[r2SCAN+rVV10] α-cristobalite SiO2(101) with 4.9 single silanols per nm², band of the Si-O stretch of OH bonded to Ru and Si (mixed with the C-C stretch of CH2 bonded to two C; 2 modes per cell) at the reacting site after the step Ru(chd)(CO)3 → Ru(chd)(CO)2* + CO (chd = 1,3-cyclohexadiene), 1.6 nm² cell (remark: the product may have lower forms): average length of the stretching bonds = 1.649 angstrom, bond-projected interatomic force constant in Cartesian coordinates = 22.9 eV/Å², participation of the named motion in the band = 41 %
[r2SCAN+rVV10] amorphous InGaZnO4 with 6.9 OH per nm², band of the O-H stretch of hydrogen-bonded OH bonded to two Zn (one mode per cell) at the reacting site before the step O-H* + O-AlCl2* → (O)2AlCl* + HCl (earlier: AlCl3 monomer binds at O-H and loses Cl as HCl), 1.2 nm² cell (remark: one small patch, and a learned potential made the glass; other bonds also changed, which the equation doesn't show): average length of the stretching bonds = 0.971 angstrom, bond-projected interatomic force constant in Cartesian coordinates = 45.7 eV/Å², H···O hydrogen-bond length = 2.17 angstrom
[rev-vdW-DF2] β-Si3N4(0001) (NH2: 6.0 nm⁻², NH: 6.0 nm⁻²), band of the Hf-N stretch of N bonded to two C and Hf (one mode per cell) at the reacting site before the step N-Hf(NH2)(NEtMe)2* + NH3 → N-Hf(NH2)2(NEtMe)* + HNEtMe (earlier: Hf(NEtMe)4 binds at N-H and loses NEtMe as HNEtMe, then NH3 replaces the grafted group's NEtMe with NH2, releasing HNEtMe), cell area 1.5 nm²: average length of the stretching bonds = 2.074 angstrom
[DFT-PBEsol] clean W(110), band of the N-H stretch of NH bonded to C and two W (one mode per cell) at the reacting site after the step aniline → NHPh* + H* (aniline dissociates at a bond to H), cell area 1.1 nm² (remark: the product may have lower forms): average length of the stretching bonds = 1.027 angstrom
[r2SCAN+rVV10] bare Ru(0001), band of the symmetric N-H stretch of NH2 bonded to two Ru (one mode per cell) at the reacting site before the step NH2* → NH* + H* (earlier: NH2 is adsorbed alone), 1.0 nm² cell: average length of the stretching bonds = 1.017 angstrom, bond-projected interatomic force constant in Cartesian coordinates = 39.6 eV/Å²
[rev-vdW-DF2] fully OH-passivated Si(111) (one group on each first-layer atom), band of the Hf-Cl stretch of Cl bonded to Hf (mixed with the motion of the slab's own bonds; 2 modes per cell) at the reacting site after the step O-H* + HfCl4 → O-HfCl3* + HCl, cell area 1.2 nm² (remark: an idealized termination; the product may have lower forms): average length of the stretching bonds = 2.369 angstrom
[DFT-PBEsol] bare Ir(111), band of the C-O stretch of CO bonded to three Ir (one mode per cell) at the reacting site after the step CoCp(CO)2 → Co(C5H5)(CO)* + CO*, 1.0 nm² cell (remark: the product may have lower forms): average length of the stretching bonds = 1.202 angstrom
[rev-vdW-DF2] hydroxylated hexagonal La2O3(0001), with 10.0 OH per nm², band of the O-H stretch of hydrogen-bonded OH bonded to Hf and two La (one mode per cell) at the reacting site before the step O-HfCl3* + H2O → O-HfCl2(OH)* + HCl (earlier: HfCl4 binds at O-H and loses Cl as HCl), 1.2 nm² cell (remark: one of several forms of this termination): average length of the stretching bonds = 0.986 angstrom
[DFT-PBEsol] monoclinic HfO2(001) surface after amination, with 3.8 bridging NH2 per nm² and 3.8 bridging OH per nm², band of the symmetric N-H stretch of NH2 bonded to two Hf (3 modes per cell) at the reacting site before the step N-H* + HfCl4 → N-HfCl3* + HCl, cell area 1.1 nm²: average length of the stretching bonds = 1.024 angstrom